Simulation summary

We ran PBEsol on r2SCAN geometries on zinc diffusing by the vacancy mechanism in TaN in P-6m2, #187 (substituting for N, as a complex with a vacant N site) (remark: the same calculation in r2SCAN missed its lab check; may not be converged with the cell's size) and found that its activation energy of diffusion at a fixed vacancy concentration is 2.49 eV.

When an O atom (neighbours Ga at 1.82 Å (which has 4 O), Ga at 1.84 Å (4 O), Zn at 2.09 Å (5 O)) in amorphous indium gallium zinc oxide with an atomic ratio of In:Ga:Zn = 2:3:1 (defect-free, melt-quenched sample 5, broadened by 1 eV, energy scale aligned to the experimental peak of ZnO) is calculated with r2SCAN with half a core hole (remark: such values missed their lab check; a learned potential made the glass), the onset of the O K-edge absorption (where the cross-section reaches 0.25 Mb) is 532.43 eV, the centroid of the O K-edge absorption (over 528 to 548 eV) is 539.29 eV, the peak energy of the O K-edge absorption (1st of 5 peaks) is 534.9 eV, the peak energy of the O K-edge absorption (2nd of 5 peaks) is 536.4 eV, the peak energy of the O K-edge absorption (3rd of 5 peaks) is 537.8 eV and the peak energy of the O K-edge absorption (4th of 5 peaks) is 542.7 eV.

When PtAl<sub>2</sub> in Fm-3m, #225 (C1 (fluorite) structure, hydrostatic pressure held at 4 GPa, pulled along [100] with the remaining stresses relaxed to that hydrostatic state, stress and strain zeroed after pressurization) is calculated with DFT-r2SCAN (remark: past the first instability in r2SCAN), the strain enthalpy (at 10% tensile strain) is 43.9 meV/atom, the strain enthalpy (at 12.5% tensile strain) is 65.8 meV/atom, the strain enthalpy (at 15% tensile strain) is 91.9 meV/atom, the strain enthalpy (at 17.5% tensile strain) is 122.4 meV/atom, the strain enthalpy (at 20% tensile strain) is 157.3 meV/atom and the strain enthalpy (at 22.5% tensile strain) is 197.4 meV/atom.

We ran DFT-HSE06 on the Ti<sub>i</sub> defect in ZrSiO<sub>4</sub> in I4<sub>1</sub>/amd, #141 (remark: a lower state may be missing; a charge may not be stable; the carriers may be the host's own; this method missed its lab check) and found that its lowest stable charge is -2 e.